Calculated properties

| Formula | Symmetry | System | Method | Remark | Result |
|---|---|---|---|---|---|
| amorphous phase of In-Ga-Zn-O with 3:1:2 cation stoichiometry | - | hydroxyl's H at interstitial H (charge +1) | DFT (r2SCAN) | such values missed their lab check, which had only other elements; a learned potential made the glass; some sites aren't minima in HSE06; some sites include a lasting rearrangement of the glass | size of the quadrupole coupling C_Q of ²H (mean over the 5 sites where its O is bonded to 3 In) 0.248 MHz |
| borophosphosilicate glass with three B and two P to 14 Si (modelled as Si28B6P4O75) | - | one HCl molecule | rev-vdW-DF2 on r²SCAN+rVV10 geometries | not checked against measurements; the glass is a bond-switching model; for the intact gas, which may also react with the glass | solution energy at the lowest site (from the free gas, negative if bound, median over 5 cells) -0.48 eV |
| reaction NH$_3$* + I* → NH$_2$* + HI* on the Mo(321) surface | - | - | RPBE//rev-vdW-DF2 | - | activation barrier from the separately adsorbed reactants 1.49 eV |
| gaseous cyclo[CH2CHCHCH2CHCHCHCH] | - | 10 Pa in 100 Pa of N2 | unimolecular rate theory on CCSD(T)//PBE0-D3(BJ) | the same calculation in ωB97M-V missed its lab check on main-group rates; faster routes may be missing | log10 of an upper bound on the total one-step unimolecular decomposition rate in s⁻¹ (100 °C) -27.3; log10 of an upper bound on the total one-step unimolecular decomposition rate in s⁻¹ (200 °C) -18.0; log10 of an upper bound on the total one-step unimolecular decomposition rate in s⁻¹ (300 °C) -11.9; log10 of an upper bound on the total one-step unimolecular decomposition rate in s⁻¹ (400 °C) -7.6; temperature at which an upper bound on the total one-step unimolecular decomposition rate reaches 0.01 s⁻¹ 595 °C |
| Si$_2$N$_2$O | Cmc2$_1$ | H$_{\mathrm{i}}$–H$_{\mathrm{i}}$ pair, charge +1, spin 1/2, about C1 symmetry, nucleus: N with 3 Si at 1.72 to 1.73 Å, 2.46 Å from the atom with the most spin | DD-PBE0 on HSE06 geometries | this charge is never the stable one | isotropic ¹⁴N hyperfine coupling a 8.05 MHz; axial ¹⁴N hyperfine coupling b (A∥ = a + 2b) 2.79 MHz; quadrupole coupling eQVzz/h of ¹⁴N -2.05 MHz; net spin on the atom (in its Voronoi cell) 0.046 electrons |
| the gas-phase ion-pair formation e⁻ + HfCp(NH2) → Hf(NH2)⁺ + Cp⁻ + e⁻ | - | - | r²SCAN-D4//ωB97X-D3(BJ) | not checked against measurements | thermochemical threshold energy at 0 K 8.84 eV |
| reaction Rh(C2H4)(Cp)* → Rh(Cp)* + C2H4* on Al/Rh-terminated RhAl(110) | - | - | r²SCAN+rVV10//rev-vdW-DF2 | this method puts whole depositions too far uphill | reaction energy (each species adsorbed separately) -0.49 eV |
| bare Si(100) in the p(2×2) buckled-dimer reconstruction | - | surface Si atom (bonded to 3 Si, and to F of the adsorbate; 0.5 Å below the adsorbate-free surface's top heavy atom) beside intact adsorbed SiMe3F, surface coverage 0.85 nm⁻² | HSE06 ΔSCF on r²SCAN+rVV10 geometries | its lab check passed, but had no case like this; at best metastable, as a reacted form is lower | core-level Si 2p3/2 binding energy (from the vacuum level of the adsorbate-free surface, calibrated to one measured line) 105.43 eV; core-level Si 2p3/2 binding-energy shift (relative to the substrate's own line) 1.13 eV |
| two-atom system of uncharged S and As in free space | - | lowest-energy state found, with respect to the isolated atoms | scalar-relativistic Hartree-Fock | not checked against measurements | interaction energy (0.2 Å apart) 9934.3 eV; interaction energy (0.25 Å apart) 6153.1 eV; interaction energy (0.3 Å apart) 3977.3 eV; interaction energy (0.35 Å apart) 2698.5 eV; interaction energy (0.4 Å apart) 1915.5 eV; interaction energy (0.45 Å apart) 1412.5 eV |
| the reaction H2O* + Cl* → HCl* + OH* on Ru(0001) | - | - | harmonic transition-state theory on RPBE//rev-vdW-DF2 | only an estimate, as no saddle converged | log10 of the forward rate constant in s⁻¹ (200 °C, per site at unit coverages) -1.8; log10 of the forward rate constant in s⁻¹ (300 °C, per site at unit coverages) 0.8; log10 of the forward rate constant in s⁻¹ (400 °C, per site at unit coverages) 2.7; log10 of the backward rate constant in s⁻¹ (300 °C, per site at unit coverages) 12.7 |
| freestanding ZrO$_2$ membrane with (011) faces and 12 cation layers, derived from the polar oIII polymorph (Pca2_1) | - | polar axis along c, 3 H$_2$O adsorbed on each surface and 1 H⁺ transferred from the positive to the negative surface per 38 Å² cell | r²SCAN on r²SCAN+rVV10 geometries | not checked against measurements; sensitive to the arrangement of H | vacuum level at the polarization's positive face minus that at its negative face 0.50 eV |
| SiH3SiHSiH3 adsorbed on Si-terminated IrSi(011) (axes b < a < c) | - | - | r²SCAN+rVV10//rev-vdW-DF2 | the same calculation in rev-vdW-DF2 missed its lab check; an adsorbate has partly split; some starts fell apart, so it may be short-lived | formation energy (against SiH4(g) and H2(g)) -2.48 eV |
| gas-phase dissociative ionization e⁻ + GaBr3(py) → GaBr3 + pyridine⁺ + 2 e⁻ | - | py: pyridine | PBE0-D3(BJ)//ωB97X-D3(BJ) | not checked against measurements | thermochemical threshold energy at 0 K 10.35 eV |
| near-interface C dangling bond (three C–Si back bonds) in polar-face 4H-SiC/SiO$_2$ after F addition | - | d = 0.9 Å into 4H-SiC, interface 2: SiO$_2$/C-face 4H-SiC(000$\bar{1}$) | DFT (r2SCAN) | one site in one model; the site was built around H, so may be tight; a lower structure may be missing; not checked against measurements | binding energy (positive if bound) relative to a free F atom (charge 0 before and after) 3.41 eV; binding energy (positive if bound) relative to a free F atom (Fermi level at the VBM of 4H-SiC) 3.41 eV; binding energy (positive if bound) relative to a free F atom (Fermi level at mid-gap of 4H-SiC) 3.41 eV; binding energy (positive if bound) relative to a free F atom (Fermi level at the CBM of 4H-SiC) 2.30 eV |
| AlN(0001), with NH2 on three in four of the top Al atoms and NH3 on the rest | - | reacted CF2 (turned into CHF2 (with H from the slab, on N)), coverage 1.00 per nm² | r²SCAN on r²SCAN+rVV10 geometries | the slab has an unscreened polarization field; other products may be lower | shift of the vacuum level by the adsorbate (relative to the adsorbate-free surface) 0.70 eV |
| the reaction 1/2 [RhCl(CO)2]2(g) + 1/3 NH3(g) → Rh(s) + 2 CO(g) + 1/6 N2(g) + HCl(g) | - | - | ωB97M(2) with measured sublimation enthalpies | the same calculation in ωB97M-V missed its lab check | reaction enthalpy at 298 K 1.26 eV |
| amorphous phase of In-Ga-Zn-O with 2:1:1 cation stoichiometry | - | O atom (bonded to 3 In and 1 Zn; 3.26 Å from the defect) at an O vacancy (charge 0; the missing O was bonded to 3 In and 1 Zn; nearest metals Zn at 1.7 Å, In at 2.1 Å, In at 2.1 Å, In at 2.6 Å and In at 3.5 Å) | DFT (r2SCAN) | not checked against measurements; a learned potential made the glass; with the core hole its sign may differ | initial-state O 1s binding-energy shift (relative to its element's mean in the defect-free film) -0.02 eV; initial-state O 1s binding-energy shift (relative to the same atom without the defect) 0.01 eV |
| wurtzite-structure AlN with 25% of its cation sites occupied by Sb | - | σ = 0, single SQS configuration, Al$_{36}$Sb$_{12}$N$_{48}$ | DFT-LDA | - | static permittivity perpendicular to c (at fixed strain) 21.34; static permittivity along c (at fixed strain) 20.39 |
| SiON wet-etch step in which HF cleaves the Si-O bond of the model cluster Si(NH$_2$)(OH)$_2$-OSiH$_3$ in water | - | associative pathway, 3 additional explicit waters, etchant concentration 1 mol/L | r²SCAN-D4/SMD//B3LYP-D4 | this method missed its lab check; the change with temperature is unreliable; probably overstates the barrier, as another protonated group would leave first | log10 of the Eyring rate per bond in s⁻¹ (80 °C, 1 mol/L of etchant) 3.2 |
| Co | P6$_3$/mmc | nitrogen atoms inserted at random interstitial positions, 6.2 for every 100 sites of the host lattice, starting from ferromagnetic order | DFT (PBEsol) | - | density of states at the Fermi level 0.91 states/(eV atom) |
| bare NiSi(010), in the setting Pnma, whose b is the shortest axis | - | Cl atom (in Cl2Sn; bonded to Sn, and to 2 Ni of the surface) of reacted SnCl4 (split into Cl2Sn (on Ni and Si) and 2 × Cl (on Si)), coverage 0.89 per nm² | RPBE ΔSCF on r²SCAN+rVV10 geometries | not checked against measurements; the thin slab distorts; the surface is metastable, as it has a lower form; other products may be lower | core-level Cl 2p3/2 binding-energy shift (relative to Cl bonded to Sn in gaseous SnCl4, after adding the adsorbate-free surface's work function) -3.35 eV |
| CH$_3$C overlayer on C54 TiSi$_2$(131) (mixed Si/Ti termination, a < b < c) | - | in-plane cell area 1.11 nm² | r²SCAN+rVV10//rev-vdW-DF2 | not checked against measurements | mean formation energy per adsorbate (0.9 per nm², against CH4(g) and H2(g)) 1.49 eV; mean formation energy per adsorbate (1.8 per nm², against CH4(g) and H2(g)) 1.40 eV; mean formation energy per adsorbate (2.7 per nm², against CH4(g) and H2(g)) 1.49 eV; mean formation energy per adsorbate (3.6 per nm², against CH4(g) and H2(g)) 1.54 eV; mean formation energy per adsorbate (5.4 per nm², against CH4(g) and H2(g)) 1.62 eV; mean formation energy per adsorbate (7.2 per nm², against CH4(g) and H2(g)) 1.75 eV |
| indium zinc oxide (amorphous, 1 In per 2 Zn) | - | O atom (neighbours Zn at 1.94 Å (which has 5 O), In at 2.06 Å (5 O), In at 2.17 Å (4 O), Zn at 2.29 Å (5 O); 3.17 Å from the defect) at an O vacancy (charge +1; the missing O was bonded to 2 In and 2 Zn; nearest metals In at 1.7 Å, Zn at 2.2 Å, Zn at 2.5 Å, In at 2.6 Å and Zn at 2.9 Å) | LAK on r²SCAN geometries | not checked against measurements; a learned potential made the glass; it may ionize in a larger cell; this form is never the stable one in HSE06 | isotropic ¹⁷O hyperfine coupling -45.7 MHz; principal ¹⁷O hyperfine value (smallest in size) -31.0 MHz; principal ¹⁷O hyperfine value (middle in size) -31.4 MHz; principal ¹⁷O hyperfine value (largest in size) -74.8 MHz |
| alpha-quartz SiO$_2$ | - | N$_{\mathrm{i}}$ | G0W0 from r²SCAN + r²SCAN relaxation energies | a lower state may be missing; the host's gap may be too narrow; not converged with the cell's size; not checked against measurements | transition level above valence band (+1/0) 2.90 eV; transition level above valence band (0/-1) 5.84 eV |